First-principles data

optB88-vdW//rev-vdW-DF2 gives the reaction 1/2 Pt(s) + PtF6(g) → 3/2 PtF4(s) (remark: this method missed its lab check, putting depositions too far uphill) a ZPE-uncorrected reaction energy (electronic energies only) of -2.51 eV, a free energy change of the reaction at 200 °C, 1 bar of each gas of -1.40 eV, a free energy change of the reaction at 300 °C, 1 bar of each gas of -1.18 eV and a free energy change of the reaction at 400 °C, 1 bar of each gas of -0.97 eV. RPBE//rev-vdW-DF2 gives the reaction Mo(N(CH3)2)4(g) + 4 N2H4(g) → Mo(s) + 8 HCN(g) + 16 H2(g) + 2 N2(g) (remark: this method missed its lab check, putting depositions too far uphill) a ZPE-uncorrected reaction energy (electronic energies only) of 9.84 eV, a free energy change of the reaction at 200 °C, 1 bar of each gas of -7.66 eV, a free energy change of the reaction at 300 °C, 1 bar of each gas of -10.47 eV and a free energy change of the reaction at 400 °C, 1 bar of each gas of -13.32 eV. optB88-vdW//rev-vdW-DF2 predicts that the reaction 5 MoCl5(g) + 34/3 SiH3CH3(g) → Mo5Si3(s) + 25/3 SiCl3CH3(g) + 31/2 H2(g) + 3 CH4(g) (remark: this method missed its lab check, putting depositions too far uphill) has a ZPE-uncorrected reaction energy (electronic energies only) of -21.10 eV, a free energy change of the reaction at 200 °C, 1 bar of each gas of -25.68 eV, a free energy change of the reaction at 300 °C, 1 bar of each gas of -26.55 eV and a free energy change of the reaction at 400 °C, 1 bar of each gas of -27.45 eV. r2SCAN+rVV10//rev-vdW-DF2 gives the reaction WCl6(g) + 3/2 N2H4(g) → W(s) + 3/2 N2(g) + 6 HCl(g) (remark: this method missed its lab check, putting depositions too far uphill) a ZPE-uncorrected reaction energy (electronic energies only) of 1.06 eV, a free energy change of the reaction at 200 °C, 1 bar of each gas of -3.02 eV, a free energy change of the reaction at 300 °C, 1 bar of each gas of -3.72 eV and a free energy change of the reaction at 400 °C, 1 bar of each gas of -4.42 eV. rev-vdW-DF2 predicts that the reaction Ru(Me-amd)2(CO)2(g) + 1/3 O3(g) → Ru(s) + 2 CH3NC(CH3)NCH2(g) + 2 CO(g) + H2O(g) (Me-amd: N,N'-dimethylacetamidinate) (remark: this method missed its lab check, putting depositions too far uphill) has a ZPE-uncorrected reaction energy (electronic energies only) of 1.77 eV, a free energy change of the reaction at 200 °C, 1 bar of each gas of -1.17 eV, a free energy change of the reaction at 300 °C, 1 bar of each gas of -1.73 eV and a free energy change of the reaction at 400 °C, 1 bar of each gas of -2.28 eV. rev-vdW-DF2 gives the reaction Co(CH2CHCH2)(CO)3(g) + 1/2 CH3OH(g) → Co(s) + 3/2 CH2CCH2(g) + 3/2 CO2(g) + 1/2 HCHO(g) (remark: this method missed its lab check, putting depositions too far uphill) a ZPE-uncorrected reaction energy (electronic energies only) of 1.57 eV, a free energy change of the reaction at 200 °C, 1 bar of each gas of 0.14 eV, a free energy change of the reaction at 300 °C, 1 bar of each gas of -0.12 eV and a free energy change of the reaction at 400 °C, 1 bar of each gas of -0.37 eV. optB88-vdW//rev-vdW-DF2 predicts that the reaction Zr(N(CH3)2)3Cp(g) + 5/2 [AlCl3]2(g) + 15/2 H2(g) → ZrAl3(s) + 2 AlHCl2(g) + 3 CH3NCH2(g) + 5/2 C2H4(g) + 11 HCl(g) (remark: this method missed its lab check, putting depositions too far uphill) has a ZPE-uncorrected reaction energy (electronic energies only) of 19.98 eV, a free energy change of the reaction at 200 °C, 1 bar of each gas of 13.74 eV, a free energy change of the reaction at 300 °C, 1 bar of each gas of 12.50 eV and a free energy change of the reaction at 400 °C, 1 bar of each gas of 11.29 eV. optB88-vdW//rev-vdW-DF2 predicts that the reaction Ni(CH2CHCH2)Cp(g) + 5 AlH3(N(CH3)3)(g) → NiAl3(s) + AlH2(CH2CHCH2)(g) + AlCp(g) + 5 N(CH3)3(g) + 13/2 H2(g) (remark: this method missed its lab check, putting depositions too far uphill) has a ZPE-uncorrected reaction energy (electronic energies only) of 0.11 eV, a free energy change of the reaction at 200 °C, 1 bar of each gas of -4.69 eV, a free energy change of the reaction at 300 °C, 1 bar of each gas of -5.61 eV and a free energy change of the reaction at 400 °C, 1 bar of each gas of -6.54 eV. rev-vdW-DF2 predicts that the reaction 3 Al(N(CH3)2)3(g) + 2 NiCp(NO)(g) + 9/2 H2(g) → Ni2Al3(s) + 2 CpH(g) + 3 HN(CH3)2(g) + 6 CH3NCH2(g) + 2 NH3(g) + 2 H2O(g) (remark: this method missed its lab check, putting depositions too far uphill) has a ZPE-uncorrected reaction energy (electronic energies only) of -0.11 eV, a free energy change of the reaction at 200 °C, 1 bar of each gas of -4.73 eV, a free energy change of the reaction at 300 °C, 1 bar of each gas of -5.74 eV and a free energy change of the reaction at 400 °C, 1 bar of each gas of -6.73 eV. rev-vdW-DF2 gives the reaction Pt(CH3)3Cp(g) + CH3CH2I(g) + 2 H2(g) → Pt(s) + CpH(g) + C2H4(g) + 3 CH4(g) + HI(g) (remark: this method missed its lab check, putting depositions too far uphill) a ZPE-uncorrected reaction energy (electronic energies only) of -2.22 eV, a free energy change of the reaction at 200 °C, 1 bar of each gas of -3.43 eV, a free energy change of the reaction at 300 °C, 1 bar of each gas of -3.69 eV and a free energy change of the reaction at 400 °C, 1 bar of each gas of -3.93 eV. optB88-vdW//rev-vdW-DF2 gives the reaction Ni(EtCp)2(g) + 39/5 H2(g) → Ni(s) + 28/5 C2H4(g) + 14/5 CH4(g) (remark: this method missed its lab check, putting depositions too far uphill) a ZPE-uncorrected reaction energy (electronic energies only) of -2.09 eV, a free energy change of the reaction at 200 °C, 1 bar of each gas of -1.84 eV, a free energy change of the reaction at 300 °C, 1 bar of each gas of -1.99 eV and a free energy change of the reaction at 400 °C, 1 bar of each gas of -2.10 eV. optB88-vdW//rev-vdW-DF2 predicts that the reaction MoI4(g) + NH3(g) → MoN(s) + 3/2 H2(g) + 2 I2(g) (remark: this method missed its lab check, putting depositions too far uphill) has a ZPE-uncorrected reaction energy (electronic energies only) of 0.81 eV, a free energy change of the reaction at 200 °C, 1 bar of each gas of -0.11 eV, a free energy change of the reaction at 300 °C, 1 bar of each gas of -0.23 eV and a free energy change of the reaction at 400 °C, 1 bar of each gas of -0.35 eV. rev-vdW-DF2 predicts that the reaction Rh(MeCp)(chd)(g) + 33/2 O3(g) → Rh(s) + C6H6(g) + 6 CO2(g) + 33/2 O2(g) + 9/2 H2O(g) (chd: 1,3-cyclohexadiene) (remark: this method missed its lab check, putting depositions too far uphill) has a ZPE-uncorrected reaction energy (electronic energies only) of -56.49 eV, a free energy change of the reaction at 200 °C, 1 bar of each gas of -63.51 eV, a free energy change of the reaction at 300 °C, 1 bar of each gas of -65.03 eV and a free energy change of the reaction at 400 °C, 1 bar of each gas of -66.51 eV. r2SCAN+rVV10//rev-vdW-DF2 predicts that the reaction Ti(CH3CH(CH3)O)4(g) + Al(C2H5)3(g) → TiAl(s) + 15/4 CH3CH(CH3)OH(g) + 1/4 CH3CHCH2(g) + 23/8 C2H4(g) + 1/4 CO(g) (remark: this method missed its lab check, putting depositions too far uphill) has a ZPE-uncorrected reaction energy (electronic energies only) of 7.12 eV, a free energy change of the reaction at 200 °C, 1 bar of each gas of 3.36 eV, a free energy change of the reaction at 300 °C, 1 bar of each gas of 2.63 eV and a free energy change of the reaction at 400 °C, 1 bar of each gas of 1.92 eV. RPBE//rev-vdW-DF2 gives the reaction TiF4(g) + 1/2 H2(g) + NH3(g) → TiN(s) + 4 HF(g) (remark: this method missed its lab check, putting depositions too far uphill) a ZPE-uncorrected reaction energy (electronic energies only) of 3.46 eV, a free energy change of the reaction at 200 °C, 1 bar of each gas of 2.58 eV, a free energy change of the reaction at 300 °C, 1 bar of each gas of 2.41 eV and a free energy change of the reaction at 400 °C, 1 bar of each gas of 2.24 eV. rev-vdW-DF2 gives the reaction HfF4(g) + 5 SiHCl3(g) → HfSi(s) + 4 SiCl3F(g) + H2(g) + 3 HCl(g) (remark: this method missed its lab check, putting depositions too far uphill) a ZPE-uncorrected reaction energy (electronic energies only) of 2.12 eV, a free energy change of the reaction at 200 °C, 1 bar of each gas of 1.15 eV, a free energy change of the reaction at 300 °C, 1 bar of each gas of 0.96 eV and a free energy change of the reaction at 400 °C, 1 bar of each gas of 0.77 eV.